Calculated properties

compound  space group  functional  remark  formation energy per atom [eV atom⁻¹]  experimental value
Pt4S2Se3Te3  #156  r2SCAN+rVV10  doubtful: it includes the strain energy of another functional's geometry  -0.40  -
MgScCH  P4/mmm  SevenNet-l3i5 (machine-learned potential)  -  -0.33  -
CdMg4S3Se2  #160  r²SCAN  -  -1.42  -
zinc-blende MgO  -  rSCAN  -  -2.91  MgO (NaCl type, Fm-3m): formation enthalpy = -601.7 kJ/mol (298 K)
Ge3SiC2  #156  r2SCAN+SOC  doubtful: it includes the strain energy of another functional's geometry  0.38  -
trigonal BaSi2  #164  PBE  -  -0.36  BaSi2 (Pnma): formation enthalpy = -36.6 kcal/mol (298 K)
Ni3PdGeSi3  Pm  PBE  doubtful: it includes the strain energy of another functional's geometry  -0.42  -
BaGe4  #139  PET-OMat-S (machine-learned potential)  -  -0.26  -